formula & symmetry & system & theory & remark & result & experiment \\
\hline
Ga$_2$N$_3$Sc & Cmc2$_1$ & - & HSE06 & - & calculated E$_g$ 3.64 eV & - \\
LaSi$_4$Sr & I-4m2 & - & PBEsol & - & average volume per atom 21.6 Å³ per atom & - \\
(100)-oriented Br$_4$K$_2$Sn surface & C2/m & 18.6 Å thick film & N12 & - & electron affinity 2.41 eV & - \\
Al$_4$Co$_2$Ru$_3$Ta & Amm2 & - & HSE06 & doubtful: it includes the strain energy of another functional's geometry & E$_{form}$ -0.71 eV atom⁻¹ & - \\
3R-tantalum diselenide & R3m & - & MS-PBEl & - & electronic density of states near the Fermi level (within about 0.4 eV) 0.631 states/eV per atom & - \\
C$_3$N$_2$NbTi$_4$ & R-3m & - & r2SCAN & - & cell parameter a 3.056 angstrom; c-axis length 37.49 angstrom & - \\
tin(II) monofluorophosphate (SnPO$_3$F) & P2$_1$/c & two-dimensional crystal, number of layers: 2 & TASK & - & electron affinity 1.42 eV & - \\
bismuth oxyselenide (Bi$_2$O$_2$Se) & C2/c & (001) facet, 8.6 Å thick film & HISS & - & electron affinity 3.64 eV & - \\
(100)-oriented CGe$_2$Mn$_2$Zr$_2$ surface & I4/mmm & 3.8 Å thick film & HSE03 & doubtful: it includes the strain energy of another functional's geometry & γ$_{surf}$ 1.60 J m⁻² & - \\
Cu4Zn3Al2 & P-3m1 & (10-10) surface, 3.6 Å film & r²SCAN+rVV10 & - & work function Φ 4.06 eV & - \\
In2CrTeO8 & Cmmm & (010) surface, 10.3 Å film & r²SCAN+rVV10 & - & magnetic moment per atom 0.17 μB/atom & - \\
HfS$_4$Se$_4$Sn$_3$ & Cm & - & rVV10 & - & E$_{form}$ -0.63 eV atom⁻¹ & - \\
Se$_2$TeY$_2$ & Immm & - & HSE06 & - & calculated E$_g$ 2.21 eV & - \\
RhTa$_2$V & P4$_2$/mmc & substitutional Sc impurity at the Ta site, 1 in every 16 substituted & HSE06 & - & substitution energy E$_{sub}$ 0.40 eV & - \\
CsKHf2Te4 & Pm & - & BEEF-vdW & - & electronic density of states near the Fermi level (within about 0.4 eV) 0.519 states/eV per atom; alloy formation enthalpy from the R3m parent compounds KHfTe$_2$ and CsHfTe$_2$ 9.504 meV per atom & - \\
Hf4S5Te3 & Pm & neutral Hf vacancy (site 4 of 4), 24-atom cell & r²SCAN+D3(BJ) & - & average displacement of first-nearest-neighbor atoms away from the defect site 0.082 angstrom; maximum host-atom displacement Δr$_{max}$ 1.806 angstrom & - \\
BaMgAg2In & I-4m2 & (100) surface, 9.0 Å film & HSE06 & - & electronic density of states near the Fermi level (within about 0.2 eV) 0.432 states/eV per atom & - \\
Ag$_5$BiMg$_4$ & P4/mmm & substitutional Pb impurity at the Bi site, 1 in every 4 substituted & r2SCAN & doubtful: the k-mesh, or the interpolation on it, may be too coarse & c-axis length 16.96 angstrom; average distance from the dopant site to its 14 nearest neighbors 3.320 angstrom & - \\
Ca$_5$MgS$_2$Te$_4$ & C2/m & - & SevenNet-l3i5 (machine-learned potential) & - & Debye temperature from elastic wave velocities 258.9 K & - \\
Fe$_4$Pd$_5$ & I4/mmm & - & MACE-MPA-0 (machine-learned potential) & - & E$_{form}$ -0.06 eV atom⁻¹ & - \\
Bi16Se11Cl & R3m & - & rVV10 & - & calculated energy gap between occupied and unoccupied states 0.000 eV & - \\
(010)-oriented AgIn$_2$Ni surface & Imm2 & 10.8 Å thick film & PBEsol & doubtful: the cell's symmetry or starting geometry may have kept it from a lower structure & electronic density of states near the Fermi level (within about 0.2 eV) 0.434 states/eV per atom & - \\
TaAl & P63/mmc & - & r2SCAN & - & electronic density of states near the Fermi level (within about 0.4 eV) 0.439 states/eV per atom & - \\
MgNi2Si2 & I4/mmm & Ge substituting for Si, 1 in 10 & HSE06 & - & substitution energy E$_{sub}$ 0.39 eV & - \\
(001)-oriented Ni$_7$Zr$_2$ surface & C2/m & 11.9 Å thick film & PBEsol & - & work function Φ 4.96 eV & - \\
(010)-oriented Ag$_2$InSSe$_2$ surface & Cc & 12.5 Å thick film & PET-OMat-S (machine-learned potential) & - & γ$_{surf}$ 0.30 J m⁻² & - \\
(100)-oriented AuBa surface & Pnma & 8.3 Å thick film & rMS-RPBEl & - & electronic density of states near the Fermi level (within about 0.2 eV) 0.755 states/eV per atom & - \\
CaLa$_2$Zn$_3$ & P4/mmm & substitutional Li impurity at the Zn site (next to 4 Ca and 4 La), 1 in every 12 substituted & MACE-MPA-0 (machine-learned potential) & - & substitution energy E$_{sub}$ 0.59 eV & - \\
Cr & Im-3m & (311) surface, 8.9 Å film & HSE06 & doubtful: it includes the strain energy of another functional's geometry & γ$_{surf}$ 4.06 J m⁻² & Cr (bcc, Im-3m): mean surface energy 2.2 J/m² \\
HFeO2 & P1 & neutral O vacancy (site 4 of 4), 32-atom cell & rVV10 & - & total magnetic moment per cell 0.000 μ_B; largest local magnetic moment (spin contribution) 3.556 μ_B & - \\
(010)-oriented MgTe$_3$Zn$_2$ surface & Cmc2$_1$ & 11.4 Å thick film & PBEsol & - & electron affinity 3.46 eV & - \\
(001)-oriented Sn$_2$YZn$_2$ surface & Cmcm & 8.6 Å thick film & r2SCAN & - & calculated E$_g$ 0.00 eV & - \\